crystal & space group & case & functional & remark & result \\
\hline
hydroxylated m-HfO$_{2}$($\bar{1}$11) (2.3 terminal OH, 2.3 bridging OH and 2.3 H$_{2}$O per nm²) & - & reaction O-H* + AlMe3 → O-AlMe2* + CH4 (first ligand exchange), 1.31 nm² simulation cell & HSE06-D3(BJ)//r2SCAN+rVV10 & r2SCAN+rVV10 missed its lab check on barriers; other bonds change too & activation barrier (from the adsorbed state) 0.52 eV \\
beta-Si3N4 & P63/m & vacancy of Si next to interstitial H, net spin 0 μB at charge +1 and 1 μB at charge 0, in a metastable form at charge 0 & HISS & the same atoms are lower as another defect; such values missed their lab check & vertical emission energy if radiative (electron capture at charge +1) 3.19 eV; vertical photoionization energy (electron release from charge 0) 6.15 eV; vertical emission energy if radiative (hole capture at charge 0) 0.48 eV; vertical photoionization energy (hole release from charge +1) 3.43 eV \\